- clean copper (111) surface, reaction [C4H9S]* + AlHMe2 → Me* + [C4H9S]AlHMe (AlHMe2 = hydridodimethylaluminium) at a full inhibitor layer of butanethiol (bound by BuSH → C4H9S* + ½ H2; 6.1 per nm²), 1.48 nm² of surface per supercell: r2SCAN+rVV10 (remark: not checked against measurements; from a constrained structure, not a true saddle; the top may be a constrained point on the way into the layer) saddle-point energy relative to the isolated reactants 1.49 eV, ΔE‡ (from the adsorbed state) 1.81 eV
- clean ruthenium (0001) surface, reaction [C6H17N2Si]* + HfCp2Me2 → Me* + [C6H17N2Si]Hf(C5H5)2Me* (HfCp2Me2 = bis(cyclopentadienyl)dimethylhafnium) at a full inhibitor layer of bis(dimethylamino)dimethylsilane (bound by SiMe2(NMe2)2 → SiC6H17N2* + ½ H2; 1.9 per nm²), 1.57 nm² of surface per supercell: optB88-vdW//r2SCAN+rVV10 (remark: not checked against measurements; an unconfirmed saddle) saddle-point energy relative to the isolated reactants 1.53 eV, ΔE‡ (from the adsorbed state) 2.34 eV
- hydroxylated (-111) surface of monoclinic HfO2 with terminal and bridging OH coverages of 2.3 and 2.3 nm⁻², respectively, reaction Ru(tmm)(CO)3 → RuC7H6O3* (in which the surface's O-H bond parts; Ru(tmm)(CO)3 = tricarbonyl(trimethylenemethane)ruthenium) at a full inhibitor layer of (dimethylamino)trimethylsilane (bound by SiMe3(NMe2) + H* → SiC3H9* + C2H7N; 3.1 per nm²), 1.31 nm² of surface per supercell: optB88-vdW//r2SCAN+rVV10 (remark: not checked against measurements; a higher saddle may lie on the way) saddle-point energy relative to the isolated reactants 3.15 eV, ΔE‡ (from the adsorbed state) 3.70 eV, shift of the transition-state energy by the inhibitor, inhibited less uninhibited surface, each at its best site 3.36 eV
- clean TiN(100), reaction Y(MeCp)3 → C18H20Y* + H* (by C-H scission, on the surface's metal atoms; Y(MeCp)3 = tris(methylcyclopentadienyl)yttrium) at a full inhibitor layer of butanethiol (bound by BuSH → C4H9S* + ½ H2; 5.6 per nm²), 1.78 nm² of surface per supercell: optB88-vdW//r2SCAN+rVV10 (remark: not checked against measurements; from a constrained structure, not a true saddle; the inhibitors move aside, over an unknown barrier; the reference layer relaxed to a lower form) saddle-point energy relative to the isolated reactants 4.72 eV, shift of the transition-state energy by the inhibitor, inhibited less uninhibited surface, each at its best site 4.78 eV
- clean molybdenum (110) surface, reaction [C4H9S]* + Si(OH)(OtBu)3 → OH* + [C4H9S]Si(OtBu)3 (Si(OH)(OtBu)3 = tris(tert-butoxy)(hydroxy)silane) at a full inhibitor layer of butanethiol (bound by BuSH → C4H9S* + ½ H2; 5.9 per nm²), less one molecule per cell,, 1.54 nm² of surface per supercell: optB88-vdW//r2SCAN+rVV10 (remark: not checked against measurements; a surface atom is drawn up, over an unknown barrier; from a constrained structure, not a true saddle) saddle-point energy relative to the isolated reactants 6.54 eV, ΔE‡ (from the adsorbed state) 7.58 eV
- clean tungsten (110) surface, reaction [C6H5N]H* + AlEt3 → [C6H5N]AlEt2* + C2H6 (AlEt3 = triethylaluminium) at a full inhibitor layer of aniline (bound by aniline → C6H6N* + ½ H2; 2.7 per nm²), 1.48 nm² of surface per supercell: r2SCAN+rVV10 (remark: not checked against measurements) saddle-point energy relative to the isolated reactants -0.30 eV, ΔE‡ (from the adsorbed state) 1.12 eV, ΔE_rxn (separated reactants → adsorbed products) -1.72 eV, overall reaction energy, separated reactants to separated products -1.33 eV
- amorphous Si3N4 with 4.3 NH2 and 4.3 NH per nm², carrying the product of N-H* + CoCp2 → N-Co(C5H5)* + CpH, reaction Co(C5H5)* + H2 → CoH* + CpH, 1.16 nm² of surface per supercell: ωB97M-V//r2SCAN+rVV10 (remark: not checked against measurements; its edge-sharing tetrahedra may be unusually reactive; one patch of a glass that a learned potential made; the precursor's own reaction is doubtful; the reference surface relaxed to a lower form; the slab has a lower form) saddle-point energy relative to the isolated reactants 0.69 eV, ΔE_rxn (separated reactants → adsorbed products) 0.51 eV, overall reaction energy, separated reactants to separated products 1.41 eV, net reaction energy with reactants and products at infinite separation and the surface annealed 0.77 eV, E_des of the gaseous product 0.90 eV
- wurtzite-phase ZnO(0001) hydroxylated to a coverage of 5.6 bridge-bonded OH per nm², reaction [C4H9S]* + Ru(EtCp)2 → EtCp* + [C4H9S]Ru(EtCp) (Ru(EtCp)2 = bis(ethylcyclopentadienyl)ruthenium) at a full inhibitor layer of butanethiol (bound by BuSH + OH* → C4H9S* + H2O; 5.5 per nm²), 1.44 nm² of surface per supercell: optB88-vdW//r2SCAN+rVV10 (remark: not checked against measurements; from a constrained structure, not a true saddle; the polar slab has an unscreened field) saddle-point energy relative to the isolated reactants 8.24 eV, ΔE‡ (from the adsorbed state) 8.90 eV
- a-SiO2 (4.1 OH/nm²), reaction Mo(MeCp)(CO)2(NO) → Mo(MeCp)(CO)(NO)* + CO (Mo(MeCp)(CO)2(NO) = dicarbonyl(methylcyclopentadienyl)(nitrosyl)molybdenum) at a full inhibitor layer of (dimethylamino)trimethylsilane (bound by SiMe3(NMe2) + H* → SiC3H9* + C2H7N; 2.8 per nm²), 1.45 nm² of surface per supercell: ωB97M-V//r2SCAN+rVV10 (remark: not checked against measurements; one patch of a glass that a learned potential made; the slab has a lower form) saddle-point energy relative to the isolated reactants 1.18 eV, ΔE‡ (from the adsorbed state) 1.86 eV, shift of the transition-state energy by the inhibitor, inhibited less uninhibited surface, each at its best site 0.68 eV, ΔE_rxn (separated reactants → adsorbed products) 0.82 eV, overall reaction energy, separated reactants to separated products 0.96 eV